Calculated properties

Crystal, Space group, System, Theory, Remark, Result
reaction H2O2* → 2 OH* on Ir(111) precovered with 1.9 hfac per nm², -, "1.61 nm² cell, hfac: hexafluoroacetylacetonate", RPBE//rev-vdW-DF2, the saddle has no imaginary mode on a rigid slab; any barrier to entering the layer is left out; the saddle is mainly another motion than the bond's breaking, energy of the transition state relative to the gas-phase reactant 0.33 eV
"one Se atom on free-standing monolayer 1H-WS2 with two S vacancies, one in each face and as close as they can be", -, at the transition state for passing through, r2SCAN+rVV10, bonds of the sheet break open, "harmonic wavenumber of the guest with the sheet held still (highest mode) 327 cm-1; harmonic wavenumber of the guest with the sheet held still (2nd highest mode) 326 cm-1; harmonic wavenumber of the guest with the sheet held still (3rd highest mode, negative if imaginary) -118 cm-1"
reaction Ni(EtCp)2* → Ni(EtCp)* + (EtCp)* on Al-terminated NiAl(100), -, -, optB88-vdW//rev-vdW-DF2, this method puts whole depositions too far uphill, reaction energy (each species adsorbed separately) -3.60 eV
a-InGaZnO (In:Ga:Zn = 1:3:6), -, "O atom (bonded to 1 Ga and 3 Zn at 1.91 to 2.10 Å), pristine, quenched model 6", r2SCAN with semicore states, "such values missed their lab check; a learned potential made the glass; the sign means little, as η is near 1", quadrupole coupling C_Q of ¹⁷O -2.44 MHz
W-for-Cu substitution at the (112)[1-10] symmetric tilt grain boundary in the θ phase CuAl2, -, one impurity atom per 0.83 nm², PBEsol, not checked against measurements; the fracture surfaces are metastable, Rice-Wang change in the work of separation per solute atom (negative if embrittling) (solute at its most stable site on either fracture surface) 0.01 eV
GaN(0001) with NH2 (θ = 0.75) and NH3 (θ = 0.25) coadsorbed on separate surface Ga atoms, -, "etch step *Ga + *NH2 + HCl(g) + H2O(g) → *Ga-Cl + H2O(g) + NH3(g) (HCl turning NH2 into NH3, with H2O as the proton's relay), cell area 1.05 nm²", HSE06-D3(BJ)//r2SCAN+rVV10, not checked against measurements; the polar slab has an unscreened field; the saddle may be that of another motion, activation barrier (from an intermediate) 1.19 eV; transition-state energy (relative to the separated reactants) -0.31 eV; reverse barrier (from the adsorbed products) 1.54 eV
cleavage of CH3CH2CH3* into CH3CH2CH2* + H* on a D0₂₃ ZrAl3(110) slab terminated by Al, -, -, rev-vdW-DF2, not checked against measurements, reaction energy (each species adsorbed separately) 0.18 eV
diamond (carbon), -, "point defect Li_{C}, net spin moment: 2 μB for charge -1, 1 μB for charge -2", HISS, such values missed their lab check, vertical emission energy if radiative (electron capture at charge -1) 2.13 eV; vertical photoionization energy (electron release from charge -2) 2.54 eV; vertical emission energy if radiative (hole capture at charge -2) 3.48 eV; vertical photoionization energy (hole release from charge -1) 3.88 eV
zinc-blende aluminum monophosphide, F-43m, point defect Li_{Al}, DD-RSH-CAM, a charge may not be stable, zero phonon line (electron capture at charge -1) 1.45 eV; relaxation energy (electron capture at charge -1) 0.34 eV; mean phonon energy (electron capture at charge -1) 42 meV; lower bound on the Huang Rhys factor (electron capture at charge -1) 8.2; classical barrier to nonradiative capture (electron capture at charge -1) 0.88 eV; emission peak if radiative (electron capture at charge -1) 1.10 eV
rutile SnO2, P42/mnm, "Al on Sn's site next to Zn on Sn's site, in its lowest form at each charge", HSE06, the supercell may bias an open shell's anisotropy; not checked against measurements, "change in formation energy at a hydrostatic volume change of -1.5% (charge -2, Fermi level at the valence band top) -93 meV; change in formation energy at a hydrostatic volume change of +1.5% (charge -2, Fermi level at the valence band top) 76 meV; change in formation energy at -2% biaxial strain in the (001) plane (charge -2, Fermi level at the valence band top) -62 meV; change in formation energy at +2% biaxial strain in the (001) plane (charge -2, Fermi level at the valence band top) -14 meV; change in formation energy at -1% strain under uniaxial stress along [100] in the most favourable orientation (charge -2, Fermi level at the valence band top) 1 meV; change in formation energy at +1% strain under uniaxial stress along [100] in the most favourable orientation (charge -2, Fermi level at the valence band top) 6 meV"
a-InGaZnO (In:Ga:Zn = 1:4:1), -, "O atom (of a hydroxyl; neighbours Zn at 2.01 Å (which has 4 O), In at 2.27 Å (5 O), In at 2.62 Å (7 O); H at 0.970 Å; 0.97 Å from the defect) at interstitial H (charge +1; as a hydroxyl; nearest metals Zn at 2.4 Å, In at 2.7 Å, In at 2.8 Å, Zn at 2.9 Å and Ga at 3.2 Å), smeared by 1 eV, energy axis anchored to the peak position measured for ZnO", LAK with a full core hole on r2SCAN geometries, not checked against measurements; a learned potential made the glass, peak cross-section of the O K-edge absorption (1st of 2 peaks) 1.69 Mb; peak cross-section of the O K-edge absorption (2nd of 2 peaks) 0.70 Mb
La-substituted polar orthorhombic Hf0.75Zr0.25O2 with La on 12.5% of cation sites and 3.12% of the O sites vacant to compensate it, -, "at zero stress, one Hf21Zr7La4O62 SQS realization, spatially uniform switching, roles of polar and spacer layers exchanged", PBEsol, not checked against measurements, "switching barrier 86.6 meV per formula unit; energy of the reversed state relative to the start, with the dopants left in place 81.2 meV per formula unit; spontaneous polarization (half the charge switched along c) 39.6 μC/cm²"